Calculated properties

Task: estimate the DFT (PBEsol) result for Ga₂SeSTe [Cc].
Answer: VRH shear modulus G 18.15 GPa, E_Hill 44.11 GPa, frequency of the highest optical mode at Γ in the computed cell 351.2 1/cm, mixing energy relative to Ga₂Se₂Te and Ga₂S₂Te in the I41md structure -0.099 meV atom⁻¹, Poisson's ratio from the Hill-averaged bulk and shear moduli 0.215 and polycrystalline longitudinal elastic wave velocity vl 3.254 km/s

Task: estimate the GFN1-xTB (tight binding) result for Al6SbPAs4 [Cm].
Answer: VRH shear modulus G 28.15 GPa, E_Hill 74.28 GPa, frequency of the highest optical mode at Γ in the computed cell 408.1 1/cm, Poisson's ratio from the Hill-averaged bulk and shear moduli 0.320, theoretical Vickers hardness (Hv, empirical model) 4.250 GPa and polycrystalline longitudinal elastic wave velocity vl 5.254 km/s

Q: What does MACE-MPA-0 (machine-learned potential) give for La₄PdPt₃Si₄ [C2]?
A: The VRH shear modulus G is 27.90 GPa, the E_Hill is 75.36 GPa, the frequency of the highest optical mode at Γ in the computed cell is 289.2 1/cm, the mixing energy relative to LaPdSi and LaPtSi in the I41md structure is -0.565 meV atom⁻¹, the Poisson's ratio from the Hill-averaged bulk and shear moduli is 0.351 and the polycrystalline longitudinal elastic wave velocity vl is 3.820 km/s.

Task: estimate the PET-OMat-S (machine-learned potential) result for K₄Cu₂AsSb [Amm2].
Answer: VRH shear modulus G 8.34 GPa, E_Hill 21.92 GPa, Poisson's ratio from the Hill-averaged bulk and shear moduli 0.314, polycrystalline longitudinal elastic wave velocity vl 3.091 km/s, vt (polycrystal) 1.610 km/s and Debye temperature from elastic constants 170.8 K

Task: estimate the PET-OMat-S (machine-learned potential) result for CoAl₃ [P4₂/mnm].
Answer: VRH shear modulus G 63.84 GPa, E_Hill 160.1 GPa, single-crystal elastic constant C11 209.9 GPa, single-crystal elastic constant C12 59.79 GPa, single-crystal elastic constant C13 79.03 GPa and single-crystal elastic constant C33 133.9 GPa

Q: What does SevenNet-0 (machine-learned potential) give for Ba₃Ta₂TiO₉ [P3̄m1]?
A: The VRH shear modulus G is 79.52 GPa, the E_Hill is 203.8 GPa, the frequency of the highest optical mode at Γ in the computed cell is 568.5 1/cm, the mixing energy relative to BaTiO₃ and BaTaO₃ in the Pm3̄m structure is -41.55 meV atom⁻¹, the Poisson's ratio from the Hill-averaged bulk and shear moduli is 0.281 and the polycrystalline longitudinal elastic wave velocity vl is 5.826 km/s.

Q: What does PET-OMat-S (machine-learned potential) give for Ga₄PBi₃ [P4̄3m]?
A: The VRH shear modulus G is 20.45 GPa, the E_Hill is 52.43 GPa, the single-crystal elastic constant C11 is 59.61 GPa, the single-crystal elastic constant C12 is 30.33 GPa, the single-crystal elastic constant C44 is 25.58 GPa and the Poisson's ratio from the Hill-averaged bulk and shear moduli is 0.282.

Task: estimate the r2SCAN meta-GGA result for MgZnGe2P4 [I-4].
Answer: VRH shear modulus G 43.13 GPa, E_Hill 109.2 GPa, single-crystal elastic constant C11 118.8 GPa, single-crystal elastic constant C12 55.87 GPa, single-crystal elastic constant C13 59.81 GPa and single-crystal elastic constant C33 113.2 GPa

Task: estimate the PET-OMAD-S (machine-learned potential) result for Ca₆HfSe₂S₆ [Fm3̄m].
Answer: VRH shear modulus G 31.05 GPa, E_Hill 77.53 GPa, single-crystal elastic constant C11 110.9 GPa, single-crystal elastic constant C12 21.60 GPa, single-crystal elastic constant C44 24.27 GPa and frequency of the highest optical mode at Γ in the computed cell 303.3 1/cm

Q: What does PET-OMat-S (machine-learned potential) give for TaV2N [C2/m]?
A: The VRH shear modulus G is 104.2 GPa, the E_Hill is 271.2 GPa, the Poisson's ratio from the Hill-averaged bulk and shear moduli is 0.301, the polycrystalline longitudinal elastic wave velocity vl is 6.099 km/s, the vt (polycrystal) is 3.253 km/s and the Debye temperature from elastic constants is 466.1 K.

Q: What does MACE-MPA-0 (machine-learned potential) give for V₆Mo [R3̄]?
A: The VRH shear modulus G is 37.58 GPa, the E_Hill is 105.9 GPa, the single-crystal elastic constant C11 is 239.2 GPa, the single-crystal elastic constant C12 is 167.0 GPa, the single-crystal elastic constant C13 is 172.1 GPa and the single-crystal elastic constant C33 is 235.9 GPa.

Q: What does PET-OMAD-S (machine-learned potential) give for Zr₄Sn₂CN [P3̄m1]?
A: The VRH shear modulus G is 71.18 GPa, the E_Hill is 180.6 GPa, the single-crystal elastic constant C11 is 207.7 GPa, the single-crystal elastic constant C12 is 81.89 GPa, the single-crystal elastic constant C13 is 89.85 GPa and the single-crystal elastic constant C33 is 233.2 GPa.

Q: What does MACE-MPA-0 (machine-learned potential) give for SrCaMg₈Ge₆ [I4/mmm]?
A: The VRH shear modulus G is 26.18 GPa, the E_Hill is 66.36 GPa, the frequency of the highest optical mode at Γ in the computed cell is 264.0 1/cm, the mixing energy relative to SrMg₄Ge₃ and CaMg₄Ge₃ in the P4/mmm structure is 0.747 meV atom⁻¹, the Poisson's ratio from the Hill-averaged bulk and shear moduli is 0.267 and the polycrystalline longitudinal elastic wave velocity vl is 4.863 km/s.

Task: estimate the EAM (force field) result for Co₂Ni₂PdPt₅Cu₆ [P1].
Answer: VRH shear modulus G 51.49 GPa, E_Hill 139.1 GPa, frequency of the highest optical mode at Γ in the computed cell 261.4 1/cm, mixing energy relative to Co₂Ni₃Pt₅Cu₆ and Co₂Pd₃Pt₅Cu₆ in the P1 structure 16.51 meV atom⁻¹, Poisson's ratio from the Hill-averaged bulk and shear moduli 0.351 and polycrystalline longitudinal elastic wave velocity vl 4.020 km/s

Q: What does PET-OMat-S+D3(BJ) (machine-learned potential) give for CuAl2Se3I [Cm]?
A: The VRH shear modulus G is 23.10 GPa, the E_Hill is 58.83 GPa, the Poisson's ratio from the Hill-averaged bulk and shear moduli is 0.273, the polycrystalline longitudinal elastic wave velocity vl is 3.991 km/s, the vt (polycrystal) is 2.230 km/s and the Debye temperature from elastic constants is 254.2 K.

Task: estimate the MACE-MPA-0 (machine-learned potential) result for LaPtGa₂ [Cmcm].
Answer: VRH shear modulus G 31.01 GPa, E_Hill 82.44 GPa, Poisson's ratio from the Hill-averaged bulk and shear moduli 0.329, polycrystalline longitudinal elastic wave velocity vl 3.666 km/s, vt (polycrystal) 1.849 km/s and Debye temperature from elastic constants 221.4 K